Computed values

r2SCAN meta-GGA run on CaScGa₂Al₂ (No. 164) finished: real part of the dielectric function at 633 nm = -0.53, Im(ε) at 633 nm = 19
r2SCAN meta-GGA run on La₂NiPdSi₄ (No. 38) finished: real part of the dielectric function at 633 nm = 0.69, Im(ε) at 633 nm = 17
r2SCAN meta-GGA run on Cu₃Ag₂In₈ (No. 65) finished: real part of the dielectric function at 633 nm = -30, Im(ε) at 633 nm = 24
r2SCAN meta-GGA run on Rh2Ir3S8 (C2/m) finished: real part of the dielectric function at 633 nm = 8.7, Im(ε) at 633 nm = 13
r2SCAN meta-GGA run on Ti₂Ni₉Zn (No. 123) finished: real part of the dielectric function at 633 nm = -8.0, Im(ε) at 633 nm = 42
r2SCAN meta-GGA run on Sr₂Pd₂In₃ (No. 12) finished: real part of the dielectric function at 633 nm = -5.9, Im(ε) at 633 nm = 14
r2SCAN meta-GGA run on Mg₁₄HfAl (No. 38) finished: real part of the dielectric function at 633 nm = -25, Im(ε) at 633 nm = 19
r2SCAN meta-GGA run on Zr5Pb3 (P63/mcm) finished: real part of the dielectric function at 633 nm = 1.7, Im(ε) at 633 nm = 21
r2SCAN+rVV10 run on LaSn2Sb (P4/mmm) finished: real part of the dielectric function at 633 nm = -13, Im(ε) at 633 nm = 19
r2SCAN meta-GGA run on TaGa (No. 63) finished: real part of the dielectric function at 633 nm = 3.4, Im(ε) at 633 nm = 21
r2SCAN meta-GGA run on Pd₅ZnIn₂ (No. 55) finished: real part of the dielectric function at 633 nm = -11, Im(ε) at 633 nm = 16
r2SCAN meta-GGA run on Sc₂RhIr (No. 123) finished: real part of the dielectric function at 633 nm = -8.0, Im(ε) at 633 nm = 11
r2SCAN meta-GGA run on Cr2IrAl2B2 (Cmmm) finished: real part of the dielectric function at 633 nm = 6.8, Im(ε) at 633 nm = 19
r2SCAN meta-GGA run on HfZrCS (P-3m1) finished: real part of the dielectric function at 633 nm = -1.4, Im(ε) at 633 nm = 11
r2SCAN meta-GGA run on SrPd₂Si₂ (No. 129) finished: real part of the dielectric function at 633 nm = -12, Im(ε) at 633 nm = 10
r2SCAN meta-GGA run on NbW₂Cr (No. 216) finished: real part of the dielectric function at 633 nm = 3.3, Im(ε) at 633 nm = 25
r2SCAN meta-GGA run on Ti₄InC₂Bi (No. 187) finished: real part of the dielectric function at 633 nm = -1.9, Im(ε) at 633 nm = 19
r2SCAN meta-GGA run on NbPd₄In (No. 12) finished: real part of the dielectric function at 633 nm = 2.1, Im(ε) at 633 nm = 25
r2SCAN+rVV10 run on Cu2InSnSe4 (I-42m) finished: real part of the dielectric function at 633 nm = 7.9, Im(ε) at 633 nm = 3.4
r2SCAN meta-GGA run on AlTa₄S₈ (No. 216) finished: real part of the dielectric function at 633 nm = 8.9, Im(ε) at 633 nm = 4.3
r2SCAN meta-GGA run on Sr₄Sn₅Ge₂ (No. 10) finished: real part of the dielectric function at 633 nm = -2.4, Im(ε) at 633 nm = 16
r2SCAN meta-GGA run on La2MgNi3Ga4 (P-4m2) finished: real part of the dielectric function at 633 nm = -7.0, Im(ε) at 633 nm = 15
r2SCAN meta-GGA run on platinum monogermanide (No. 194) finished: real part of the dielectric function at 633 nm = -9.9, Im(ε) at 633 nm = 16
r2SCAN meta-GGA run on Sr₂Ca₂Zn (No. 139) finished: real part of the dielectric function at 633 nm = -8.7, Im(ε) at 633 nm = 4.6